Simulation summary

- α-cristobalite SiO2(101) with 4.9 single silanols per nm², C atom (bonded to 2 H, C and In; one of 3 alike) of intact adsorbed InEt3, coverage 0.61 per nm²: HSE06 ΔSCF on r2SCAN+rVV10 geometries (remark: not checked against measurements) core-level C 1s binding-energy shift (relative to C bonded to 2 H, C and In in gaseous InEt3) -0.55 eV